First-principles data

Formula	Space group	Functional	Remark	Formation energy [eV atom⁻¹]
NbPtS₂TeSe	P1	PET-OMAD-S (machine-learned potential)	doubtful: it includes the strain energy of another functional's geometry	-0.59
La4Sn2O	I4/mmm	hybrid DFT (HSE06)	doubtful: it includes the strain energy of another functional's geometry	-1.43
BeZnSn₂As₄	I4̄	PET-MAD-S 1.6 (machine-learned potential)	-	-0.26
InAl₂Ga₂P₃As₂	Cm	DFT (PBEsol)	-	-0.38